- Ru growth on Ru(101̄5) by thermal ALD with alternating pulses of Ru(acac)2(CO)₂ and HCOOH, doses: 10 Pa for 2 s then 100 Pa for 10 s, with 5 s purges, acac: acetylacetonate: a mean-field microkinetic model on optB88-vdW//rev-vdW-DF2 (worse than guessing on published processes) (remark: this model missed its lab check; every site acts as a step edge in the model; the precursor already loosens a ligand as it lands; the model has no sink for the precursor's carbon, so any that stays limits growth; self-limited growth) net Ru growth per cycle (300 °C) 3.4 atoms/nm², net Ru growth per cycle (400 °C) 3.7 atoms/nm²